Computed values

Formula	System	Functional	Remark	Quadrupole coupling C_Q of ¹⁷O [MHz]	Field-gradient asymmetry η
glassy InGaZnO₄	O atom (bonded to 3 In; 3.34 Å from the defect) at an O vacancy (charge +2; the missing O was bonded to 1 In, 1 Ga and 1 Zn; nearest metals Zn at 2.3 Å, In at 2.6 Å, Ga at 2.7 Å, Zn at 3.2 Å and In at 3.4 Å)	r²SCAN	such values missed their lab check; a learned potential made the glass	5.02	0.56